Computed values

rhombohedral Li$_7$NbO$_6$ (R3), neutral Nb self-interstitial, 28-site supercell by LDA -> cell spin magnetic moment 0.997 μ_B, highest spin moment of any atom 0.569 μ_B
orthorhombic Mg$_3$Zn$_2$ (Immm) by PET-OMat-S (machine-learned potential) -> G$_{VRH}$ 22.27 GPa, Young's modulus (Voigt–Reuss–Hill average) 57.46 GPa, Poisson's ratio ν$_H$ in the Hill approximation 0.290, longitudinal acoustic velocity (polycrystalline average) 4.675 km s⁻¹, speed of sound (shear waves, polycrystal) 2.541 km s⁻¹, θ$_D$ from the mean sound velocity 312.9 K
monoclinic Zr$_2$NbSe$_6$ (C2/m), sheet, 2-layer stack by HSE03 -> calculated energy band gap 0.00 eV
tetragonal CaPbTeS (P4/mmm) by r²SCAN -> single-crystal elastic constant C44 17.57 GPa, enthalpy of mixing ΔH$_{mix}$ from the P4/mmm end members CaPbTe$_2$ and CaPbS$_2$ 109.0 meV/atom, Poisson's ratio ν$_H$ in the Hill approximation 0.255, longitudinal acoustic velocity (polycrystalline average) 3.853 km s⁻¹, speed of sound (shear waves, polycrystal) 2.209 km s⁻¹, θ$_D$ from the mean sound velocity 235.8 K
SiP, Al atom occupying a Si lattice site in a sheet, 1/32 substitution by r2SCAN+rVV10 (remark: doubtful) -> conduction band minimum below the vacuum level 5.86 eV
monoclinic In$_5$Sn$_2$Bi$_4$ (P2/m), neutral Bi antisite on the Sn site, 33-site supercell by HISS -> density of states N(E) averaged over approximately E$_F$ ± 0.4 eV 0.400 states/eV per atom
orthorhombic SrLaTi$_2$O$_6$ (Pmn2$_1$), N atom occupying an O lattice site (site 3 of 4), 1/24 substitution by SCAN+rVV10 -> density of states N(E) averaged over approximately E$_F$ ± 0.4 eV 0.253 states/eV per atom
monoclinic Ta$_2$Nb$_6$AsP$_7$ (Pm), neutral Ta antisite on the Nb site (site 2 of 6), 32-site supercell by r²SCAN -> calculated E$_{LUMO}$ − E$_{HOMO}$ 0.000 eV
CrAlSe3 (P21/m) by rVV10 -> minimum optical phonon frequency ω$_{min}$ at the Γ point (imaginary modes negative) 38.54 cm-1
cubic TbTl$_3$ (Pm$\bar{3}$m), Y atom occupying a Tb lattice site, with 25% yttrium by GGA-PBEsol (remark: not the ground state) -> lattice parameter a 4.682 angstrom, avg. dopant–NN distance (12 neighbors) 3.312 angstrom, change in average atomic volume -0.086 %
monoclinic CdGa$_4$Sb$_4$Se (Cm), Sn atom occupying a Sb lattice site (site 2 of 4), 1/12 substitution by r2SCAN+SOC (remark: doubtful: it includes the strain energy of another functional's geometry) -> substitutional energy 0.82 eV
tetragonal Tl$_2$MnSnTe$_4$ (I$\bar{4}$2m) by HSE (remark: not the ground state) -> calculated energy band gap 0.98 eV
rhombohedral CdHg$_2$Zn$_2$S$_5$ (R3m), (11$\bar{2}$0) surface, slab thickness = 8.0 Å by r²SCAN -> conduction band minimum below the vacuum level 4.40 eV
cubic TiSiO$_4$ (F$\bar{4}$3m), vanadium atom occupying a Si lattice site, 1/4 substitution by GGA-PBEsol -> substitutional energy 1.94 eV
orthorhombic GaAl$_2$As$_2$Sb (Imm2), (010) surface, slab thickness = 18.5 Å by EV93 -> valence band maximum below the vacuum level 4.47 eV
TaSnSSe3 (P3m1), I substituting for S, 1 in 4 by r2SCAN+D3(BJ) (remark: doubtful: the average over energy may be far from the value at the Fermi level itself, and can even change the other way) -> density of states N(E) averaged over approximately E$_F$ ± 0.4 eV 0.273 states/eV per atom